Calculated properties

When MgZr2In3 (Cmmm) is calculated with r2SCAN meta-GGA, the shear modulus is 54 GPa and the elastic modulus (E) is 133 GPa.
When Zr2Ru5Si3 (R-3m, no. 166) is calculated with r2SCAN meta-GGA, the shear modulus is 112 GPa and the elastic modulus (E) is 291 GPa.
When chalcopyrite TlCuS2 is calculated with r²SCAN+rVV10, the shear modulus is 23 GPa and the elastic modulus (E) is 61 GPa.
When FeCoSi2 (P21, no. 4) is calculated with r2SCAN meta-GGA, the shear modulus is 145 GPa and the elastic modulus (E) is 361 GPa.
When Ta2Cr3Si (P63/mmc, no. 194) is calculated with GGA-PBEsol, the shear modulus is 140 GPa and the elastic modulus (E) is 356 GPa.
When WC-type ZrSe is calculated with r2SCAN meta-GGA, the shear modulus is 77 GPa and the elastic modulus (E) is 193 GPa.
When Zr5CuBi3 (P63/mcm, no. 193) is calculated with GGA-PBEsol, the shear modulus is 67 GPa and the elastic modulus (E) is 169 GPa.
When ErRh3Zn2 (P-3m1, no. 164) is calculated with r2SCAN meta-GGA, the shear modulus is 59 GPa and the elastic modulus (E) is 158 GPa.